Simulation summary

crystal & space group & case & method & remark & result \\
\hline
hexagonal ScOsGe & P$\bar{6}$2m & (10$\bar{1}$0) facet, d$_{slab}$ = 6.0 Å & r2SCAN+SOC & - & density of states within about 0.2 eV of the Fermi level 0.787 states/eV per atom \\
hexagonal Zr$_{2}$Se & P6$_{3}$/mmc & (11$\bar{2}$0) facet, d$_{slab}$ = 5.2 Å & HISS & - & density of states within about 0.2 eV of the Fermi level 0.752 states/eV per atom \\
monoclinic Sr$_{6}$GeN$_{2}$ & C2/m & (110) facet, d$_{slab}$ = 9.5 Å & rev-vdW-DF2 & - & density of states within about 0.2 eV of the Fermi level 0.597 states/eV per atom \\
trigonal TaSi$_{2}$C$_{3}$ & P3m1 & (11$\bar{2}$0) facet, d$_{slab}$ = 7.0 Å & GGA-PBEsol & - & density of states within about 0.2 eV of the Fermi level 0.374 states/eV per atom \\
Pb8Te & I4/mmm & (001) surface, 7.5 Å film & r2SCAN meta-GGA & doubtful & density of states within about 0.2 eV of the Fermi level 0.672 states/eV per atom \\
Sc$_{3}$Ga & - & (10$\bar{1}$0)-oriented film, thickness ≈ 11 Å, Fe substituted for the outermost Sc & HSE12s & - & density of states within about 0.2 eV of the Fermi level 0.464 states/eV per atom; spin polarisation near the Fermi level 5.11 %; largest spin moment on one atom 3.354 μB \\
tetragonal Hf$_{2}$Zr$_{3}$C$_{2}$N$_{3}$ & I4/mmm & (110) facet, d$_{slab}$ = 6.9 Å & HSE06 hybrid DFT & - & density of states within about 0.2 eV of the Fermi level 0.179 states/eV per atom \\
rhombohedral Y$_{2}$BiTe & R$\bar{3}$m & (11$\bar{2}$0) facet, d$_{slab}$ = 10.9 Å & SG4 & - & density of states within about 0.2 eV of the Fermi level 0.538 states/eV per atom \\
orthorhombic WMoC$_{2}$ & Imm2 & (100) facet, d$_{slab}$ = 7.2 Å & HSE06 hybrid DFT & doubtful & density of states within about 0.2 eV of the Fermi level 0.266 states/eV per atom \\
hexagonal Mg$_{3}$Pd & P6$_{3}$/mmc & (11$\bar{2}$0) facet, d$_{slab}$ = 9.2 Å & DFT-LDA & doubtful & density of states within about 0.2 eV of the Fermi level 0.509 states/eV per atom \\
tetragonal Mn$_{2}$Al & I4/mmm & (110) facet, d$_{slab}$ = 9.7 Å & DFT-LDA & - & density of states within about 0.2 eV of the Fermi level 0.904 states/eV per atom \\
tetragonal Ba$_{2}$AuO$_{4}$ & I4/mmm & (001) facet, d$_{slab}$ = 12.9 Å & optPBE-vdW & - & density of states within about 0.2 eV of the Fermi level 0.135 states/eV per atom \\
tetragonal Au$_{5}$Ag$_{4}$ & I4/mmm & (100) facet, d$_{slab}$ = 17.3 Å & HSE12s & doubtful & density of states within about 0.2 eV of the Fermi level 0.296 states/eV per atom \\
cubic MgYAuCu & F$\bar{4}$3m & - & r2SCAN meta-GGA & - & density of states within about 0.2 eV of the Fermi level 0.594 states/eV per atom; mean Fermi velocity 6.124 10⁵ m/s \\
trigonal Ag$_{2}$Cu$_{7}$ & P$\bar{3}$1m & (11$\bar{2}$0) facet, d$_{slab}$ = 9.1 Å & GGA-PBEsol & - & density of states within about 0.2 eV of the Fermi level 0.323 states/eV per atom \\
monoclinic Fe$_{2}$Pd$_{3}$Ni & C2/m & (100) facet, d$_{slab}$ = 15.8 Å & r2SCAN meta-GGA & - & density of states within about 0.2 eV of the Fermi level 0.659 states/eV per atom; spin polarisation near the Fermi level -61.26 %; largest spin moment on one atom 3.520 μB \\
Ca5Ag4Zn & - & (101) film, about 7 Å thick ({510} on the underlying cubic axes), with Li for the outermost Ag & rev-vdW-DF2 & - & density of states within about 0.2 eV of the Fermi level 0.777 states/eV per atom \\
Zr4FeAg & - & (110) film, about 9 Å thick, with Ta for the outermost Zr & GGA-PBEsol & - & density of states within about 0.2 eV of the Fermi level 1.155 states/eV per atom \\
TiPd & - & (010)-oriented film, slab thickness of about 11 Å, indexed in the ordered cell, Pd atoms nearest the surface replaced with Ni & r2SCAN meta-GGA & - & density of states within about 0.2 eV of the Fermi level 1.162 states/eV per atom \\
orthorhombic Fe$_{2}$CoNi$_{3}$ & Cmmm & (010) facet, d$_{slab}$ = 10.4 Å & r2SCAN meta-GGA & - & density of states within about 0.2 eV of the Fermi level 0.747 states/eV per atom; largest spin moment on one atom 3.215 μB \\
tetragonal AgIn$_{5}$ & P4/mmm & (110) facet, d$_{slab}$ = 4.6 Å & GGA-PBEsol & - & density of states within about 0.2 eV of the Fermi level 0.588 states/eV per atom \\
AuBi & - & (110) film, about 10 Å thick, with Cu for the outermost Au & r2SCAN meta-GGA & doubtful & density of states within about 0.2 eV of the Fermi level 0.580 states/eV per atom \\
orthorhombic Ti$_{2}$BN & Cmcm & (001) facet, d$_{slab}$ = 6.0 Å & HISS & - & density of states within about 0.2 eV of the Fermi level 0.299 states/eV per atom \\
PtCu3 & Pm-3m & (311) surface, 5.5 Å film & r2SCAN meta-GGA & - & density of states within about 0.2 eV of the Fermi level 0.349 states/eV per atom \\
cubic AuAgSb & F$\bar{4}$3m & (110) facet, d$_{slab}$ = 13.6 Å & GGA-PBEsol & - & density of states within about 0.2 eV of the Fermi level 0.379 states/eV per atom \\
RuCo$_{2}$Al & - & (110)-oriented film, thickness ≈ 8 Å, Ga substituted for the outermost Al & r2SCAN meta-GGA & - & density of states within about 0.2 eV of the Fermi level 0.565 states/eV per atom; spin polarisation near the Fermi level -23.76 %; largest spin moment on one atom 1.682 μB \\
monoclinic cobalt diselenide & C2/m & - & GGA-PBEsol & - & density of states within about 0.2 eV of the Fermi level 0.335 states/eV per atom \\
BaAu6Ge & R-3m & (11-20) surface, 10.2 Å film & GGA-PBEsol & - & density of states within about 0.2 eV of the Fermi level 0.304 states/eV per atom \\
tetragonal FePt$_{2}$Zn & P4/mmm & (110) facet, d$_{slab}$ = 9.8 Å & WC & - & density of states within about 0.2 eV of the Fermi level 0.682 states/eV per atom; spin polarisation near the Fermi level -45.86 %; largest spin moment on one atom 3.006 μB \\
low-temperature triclinic iridium ditelluride & - & (100) facet, d$_{slab}$ = 9.1 Å & optB88-vdW & - & density of states within about 0.2 eV of the Fermi level 0.451 states/eV per atom \\
triclinic V$_{2}$Mo$_{13}$ & P$\bar{1}$ & (110) facet, d$_{slab}$ = 8.3 Å & HSE06 hybrid DFT & - & density of states within about 0.2 eV of the Fermi level 0.625 states/eV per atom \\
tetragonal iron indium selenide & I$\bar{4}$2m & (101) facet, d$_{slab}$ = 10.3 Å & DFT-LDA & - & density of states within about 0.2 eV of the Fermi level 0.561 states/eV per atom; spin polarisation near the Fermi level -99.85 %; largest spin moment on one atom 3.353 μB \\